Calculated properties

Compound & Space group & Case & Theory & Remark & Result \\
\hline
Si-O bond breaking by liquid water in a cluster model of HSQ (SiH(OSiH$_{3}$)$_{2}$-OSiH$_{3}$) & - & 3 further explicit waters, in pure water, associative path & r2SCAN-D4/SMD//B3LYP-D4 & this method missed its lab check; the change with temperature is unreliable & log10 of the Eyring rate per bond in s⁻¹ (80 °C, in pure water) 0.7; log10 of the Eyring rate per bond in s⁻¹ (160 °C, in pure water) 1.1 \\
NH$_{2}$NH* → NHNH* + H* on Ru(10$\bar{1}$1) & - & - & rev-vdW-DF2 & - & N-H distance in the transition state (breaking bond) 1.37 Å; magnitude of the transition state's imaginary frequency (rigid slab) 1138 cm-1; net Bader charge on the adsorbate in the transition state -0.46 e; zero-point correction to the forward barrier -0.19 eV \\
gaseous CH2CHO & - & name: vinoxy radical & binary-encounter-Bethe (BEB) theory on Hartree-Fock orbitals with an ωB97M-V threshold & - & peak total electron-impact ionization cross section 5.67 Å² \\
sphalerite-type AlN with 8.33% Mg occupancy of the cation sites and 8.33% O occupancy of the anion sites & - & stress-free, one quasi-random Al44Mg4N44O4 cell & HSE06 on r2SCAN+rVV10 geometries & this method missed its lab check & computed band gap (counting any defect levels) 4.4 eV \\
amorphous InGaZnO$_{4}$ (a-InGaZnO$_{4}$) & - & Zn atom (bonded to 4 O; to 3 O without the defect; 2.62 Å from the defect) at an O vacancy (charge +2; the missing O was bonded to 1 Ga and 2 Zn; nearest metals Zn at 1.9 Å, Ga at 2.1 Å, Zn at 2.6 Å, Zn at 2.8 Å and Zn at 3.3 Å) & LAK on r2SCAN geometries & such values missed their lab check; a learned potential made the glass & quadrupole coupling C_Q of ⁶⁷Zn -30.1 MHz \\
gaseous Mo(CO)4(PF3) & - & name: tetracarbonyl(trifluorophosphine)molybdenum & ωB97M-V without VV10//ωB97X-D3(BJ) & - & dipole moment 2.82 D \\
gas-phase dissociative ionization e⁻ + Zn(NMe2)2 → Zn(NMe2)⁺ + NMe2 + 2 e⁻ & - & - & r2SCAN-D4//ωB97X-D3(BJ) & not checked against measurements & thermochemical threshold energy at 0 K 9.89 eV \\
amorphous indium zinc oxide with an atomic In:Zn ratio of 1:5 & - & Zn atom (bonded to 4 O; 3.62 Å from the defect) at an O vacancy (charge 0; the missing O was bonded to 4 Zn; nearest metals Zn at 1.4 Å, Zn at 1.7 Å, Zn at 2.1 Å, Zn at 2.5 Å and Zn at 3.6 Å) & HSE06 on r2SCAN geometries & such values missed their lab check; a learned potential made the glass & quadrupole coupling C_Q of ⁶⁷Zn 19.0 MHz \\
OH-terminated 4H-SiC(0001) (one OH per surface Si atom) & - & - & PBEsol ΔSCF on r2SCAN+rVV10 geometries & an idealized termination & core-level Si 2p3/2 binding energy (interior line, about 6 Å deep, from the vacuum level, calibrated to one measured line) 105.29 eV; core-level C 1s binding energy (interior line, about 6 Å deep, from the vacuum level, calibrated to one measured line) 287.87 eV \\
amorphous In-Ga-Zn oxide (In:Ga:Zn = 3:1:1) & - & Ga atom (bonded to 4 O; 2.98 Å from the defect) at interstitial H (charge -1; as H on metal; nearest metals Zn at 1.7 Å, In at 1.9 Å, Zn at 2.5 Å, Ga at 3.0 Å and In at 3.1 Å) & DFT-r2SCAN & not checked against measurements; a learned potential made the glass; usually not the lowest form at this charge; without the cell's charged background, about 0.2 eV higher per unit of positive charge; with the core hole its sign may differ & initial-state Ga 1s binding-energy shift (relative to its element's mean in the defect-free film) -0.15 eV; initial-state Ga 1s binding-energy shift (relative to the same atom without the defect) -0.20 eV \\
reaction AlH2(acac)* → AlH(acac)* + H* on Ir(111) & - & acac: acetylacetonate & RPBE//rev-vdW-DF2 & a bond is so stretched that an adsorbate may be little more than its pieces & activation barrier from the adsorbed reactant 0.11 eV \\
an extra Be atom in amorphous SiO2 & - & charge 0, mean over cells & DFT-r2SCAN & a learned potential made the glass & Bader charge of Be (at the start of migration) 1.75 e; net spin moment (at the start of migration) 0 μB; distance from Be to its nearest atom (at the start of migration) 1.47 Å; strain energy of the glass (at the start of migration) 8.50 eV \\
cubic Cu & Fm$\bar{3}$m & substitutional Ge on the Cu site at the 1/2⟨110⟩ edge dislocation, Burgers vector 1/2⟨110⟩, line along ⟨112⟩, glide plane (111), one defect per 8.7 Å of line & DFT-PBEsol & - & distance from Ge to its nearest atom (at the core) 2.46 Å; Löwdin charge of Ge (at the core) -1.15 e; distance of its best site from the core's centre 3.0 Å; excess Voronoi volume of its best site in the clean core 5.2 % \\
van der Waals stack of 5 WSe$_{2}$ monolayers arranged as AbA BaB AbA BaB AbA & - & sites lettered from the bottom, anions in capitals & r2SCAN+rVV10 & - & lattice constant (fixed at the lone layer's) 3.303 Å \\
reaction 5 Rh(acac)3(g) + 3 SiHCl3(g) + 21/2 H2(g) → Rh5Si3(s) + 15 CH3CCH(g) + 15 CH2CO(g) + 9 HCl(g) + 15 H2O(g) & - & acac: acetylacetonate & ωB97M(2) with measured sublimation enthalpies and rev-vdW-DF2's formation energy of the solid & the same calculation in ωB97M-V missed its lab check & reaction enthalpy at 298 K 41.93 eV \\
OSG (SiCOH) with two methyl groups per three Si atoms (modeled as Si$_{27}$C$_{18}$O$_{45}$H$_{54}$) & - & reaction Si-O + HF → Si-F + H-O of one molecule with one Si-O bond, at one 1.64 Å bond picked for a low product, with the attacked Si bonded to 3 O and 1 C, and the leaving O to 2 Si at an angle of 134° to the bond & PBE0-D3(BJ) on r2SCAN+rVV10 geometries & not checked against measurements; the glass is a bond-switching model & energy of the molecule beside the bond before it reacts (relative to the free gas and the empty glass) -0.32 eV \\